Calculated properties

[HSE06 on r²SCAN geometries] GaAs (F-43m) with a substitutional hafnium concentration of 1.4×10²¹ cm⁻³ (6.25% of the gallium sublattice), periodic dopants in the neutral charge state, lattice vectors of the r2SCAN-relaxed undoped host, spin-orbit effects omitted (remark: not checked against measurements): Hf contribution to the conduction band minimum = 0.5 %, conduction-band-edge spin splitting ΔEc (minority − majority) = 0.022 eV